Computed values

When one H2 molecule + free-standing holey graphene (ten-atom vacancy of two fused rings, 8 rim atoms each decorated with a single H) (at the transition state for passing through) is calculated with r²SCAN+rVV10, the vertical distance from the center of mass (COM) to the sheet's midplane is 0.02 Å, the centre-of-mass distance from the centre of the defect measured parallel to the sheet is 0.01 Å, the acute angle between the molecule's axis and the sheet's normal is 37 degrees, the Bader charge q of the molecule is 0.00 e, the shortest distance from the molecule's H to the sheet's H is 2.23 Å and the molecular H-H bond length is 0.743 Å.
We ran r²SCAN+rVV10 on one CO molecule on free-standing monolayer H-phase MoS2 with a seven-atom vacancy of one Mo and its six S neighbours (in its physisorption well) (remark: the molecule can also react with the sheet) and found that its vertical distance from the center of mass (COM) to the sheet's midplane is 3.69 Å, its centre-of-mass distance from the centre of the defect measured parallel to the sheet is 0.62 Å, its angle between the line from the molecule's O to its C and the normal that points away from the sheet is 146 degrees, its Bader charge q of the molecule is -0.02 e, its minimum distance between C of the molecule and S of the sheet is 3.62 Å and its minimum distance between C of the molecule and Mo of the sheet is 4.25 Å.